Simulation summary

the (111) Lu2Co2P2N surface (space group C2/m) was studied in r2SCAN meta-GGA, where its work function Φ equals 4.22 eV.
Within r2SCAN meta-GGA, the (211) Mg2AgAl surface (space group Fm-3m) is found to have a work function Φ of 3.96 eV.
Within RPBE, the (103) CePd2In6Sn surface (space group I4/mmm) is found to have a work function Φ of 3.35 eV.
the (112) LaFe2AsN surface (space group Cmcm) was studied in r2SCAN meta-GGA, where its work function Φ equals 3.42 eV.
Within r²SCAN+rVV10, the (10-17) Sc2BiTe surface (space group R-3m) is found to have a work function Φ of 3.79 eV.
the (110) Mg2ZrIr3 surface (space group Cmmm) was studied in DFT (PBEsol), where its work function Φ equals 4.06 eV.
the (111) Rh3SnB surface (space group Pm-3m) was studied in r2SCAN meta-GGA, where its work function Φ equals 5.00 eV.
the (201) Nb2FeB2 surface (space group P4/mbm) was studied in r2SCAN meta-GGA, where its work function Φ equals 4.37 eV.
the (112) Pd6Ag5Sb surface (space group Pmmm) was studied in r2SCAN meta-GGA, where its work function Φ equals 4.63 eV.
the (081) Ta5B6 surface (space group Cmmm) was studied in r2SCAN meta-GGA, where its work function Φ equals 4.66 eV.
Within r2SCAN meta-GGA, the (111) MgZrGa2 surface (space group P4/mmm) is found to have a work function Φ of 4.21 eV.
the (0001) YWN2 surface (space group P63/mmc) was studied in r2SCAN meta-GGA, where its work function Φ equals 3.20 eV.
the (20-1) Zr2NiCu surface (space group P21/m) (nonmagnetic calculation) was studied in r2SCAN meta-GGA, where its work function Φ equals 3.58 eV.
The (60-1) surface of Fe2Co13 (space group C2/m) was studied in r2SCAN meta-GGA, where its work function Φ equals 4.88 eV.
Within r2SCAN meta-GGA, the (30-1) ordered Mg1.5Zn0.5Au3 surface (space group P21/m) is found to have a work function Φ of 4.35 eV.
Within r2SCAN meta-GGA, the (11-28) PrZnGe surface (space group P63/mmc) is found to have a work function Φ of 3.57 eV.
Within r2SCAN meta-GGA, the (100) LiCoN surface (space group Pmma) is found to have a work function Φ of 4.43 eV.
Within r2SCAN meta-GGA, the (211) Heusler ScPt2Sn surface is found to have a work function Φ of 4.03 eV.
Within r2SCAN meta-GGA, the (111) ZnAl3 surface (space group Pm-3m) is found to have a work function Φ of 4.00 eV.
the (100) zinc-blende GaBi surface (space group F-43m) was studied in RPBE, where its work function Φ equals 4.08 eV.
Measurements on Be (P63/mmc) find a work function of 480 kJ/mol. The (20-21) surface of Be (space group P63/mmc) was studied in r²SCAN+rVV10, where its work function Φ equals 4.83 eV.
Within r²SCAN+rVV10, the (102) surface of LaAuSb2 (space group P4/nmm) is found to have a work function Φ of 3.91 eV.
the (010) TiNbMo surface (space group Fmm2) was studied in r²SCAN+rVV10, where its work function Φ equals 4.74 eV.
the (100) Zr2TaSi2 surface (space group P4/mbm) was studied in r2SCAN meta-GGA, where its work function Φ equals 3.93 eV.
Within r2SCAN meta-GGA, the (21-31) LaSi2 surface (space group P6/mmm) is found to have a work function Φ of 3.57 eV.
the (001) Sc4CoNi2 surface (space group I4/mmm) was studied in r2SCAN meta-GGA, where its work function Φ equals 3.43 eV.
Within r2SCAN meta-GGA, the (110) CrGa2 surface (space group I4/mmm) is found to have a work function Φ of 4.28 eV.
the (110) NbRh surface (space group P2/m) was studied in r2SCAN meta-GGA, where its work function Φ equals 4.38 eV.
the (110) B2 ScRu surface was studied in r2SCAN meta-GGA, where its work function Φ equals 4.13 eV.
the (102) ThTaC2 surface (space group Pnma) was studied in r2SCAN meta-GGA, where its work function Φ equals 2.89 eV.
Within r2SCAN meta-GGA, the (130) Ba4LaO5 surface (space group I4) is found to have a work function Φ of 2.69 eV.
the (010) ZrCuSn surface (space group Pnma) was studied in r2SCAN meta-GGA, where its work function Φ equals 4.23 eV.